Simulation summary

- Mg$_{3}$Pt$_{4}$Cd [Fmmm, orthorhombic]: HLE17 electronic density of states near the Fermi level (within about 0.4 eV) 0.237 states/eV per atom
- Hf4PdCu [P4/mmm], neutral H interstitial, 54-atom cell: DFT (r2SCAN) electronic density of states near the Fermi level (within about 0.4 eV) 0.618 states/eV per atom
- Sc2RhZn [Fm-3m]: DFT-LDA electronic density of states near the Fermi level (within about 0.4 eV) 0.627 states/eV per atom
- tungsten tetraboride [Immm, orthorhombic]: DFT-LDA electronic density of states near the Fermi level (within about 0.4 eV) 0.097 states/eV per atom
- LaIr$_{3}$Pt$_{2}$ [P6/mmm, hexagonal], K replacing La, 1 out of 6: hybrid DFT (HSE06) electronic density of states near the Fermi level (within about 0.4 eV) 0.562 states/eV per atom
- SnSi$_{6}$C$_{2}$Ge$_{5}$ [P1, triclinic], Sb replacing Ge (site 1 of 5), 1 out of 10: r2SCAN-L electronic density of states near the Fermi level (within about 0.4 eV) 0.130 states/eV per atom
- Fe$_{4}$Co$_{3}$Pd [I4/mmm, tetragonal]: HSE12s electronic density of states near the Fermi level (within about 0.4 eV) 0.377 states/eV per atom, DOS spin polarization near E$_{F}$ -45.07 %, highest spin magnetic moment among all atomic sites 3.555 μ_B
- Y3Pt8Cu [Cm]: MS-PBEl electronic density of states near the Fermi level (within about 0.4 eV) 0.567 states/eV per atom
- YCu$_{11}$Zn [P-1, triclinic], neutral B in an interstitial position, 26-atom supercell: SOGGA electronic density of states near the Fermi level (within about 0.4 eV) 0.412 states/eV per atom
- titanium aluminum carbide 312 [P6$_{3}$/mmc, hexagonal], Pt replacing Al, 1 out of 8: DFT (PBEsol) electronic density of states near the Fermi level (within about 0.4 eV) 0.380 states/eV per atom
- TaPt$_{14}$Cu [P4/mmm, tetragonal], Al replacing Pt (site 5 of 5), Al doping level: 7.14%: r2SCAN+SOC electronic density of states near the Fermi level (within about 0.4 eV) 0.763 states/eV per atom
- Zr$_{3}$In$_{2}$Al [P4/mmm, tetragonal], Tl replacing Al, 1 out of 4: N12 electronic density of states near the Fermi level (within about 0.4 eV) 0.705 states/eV per atom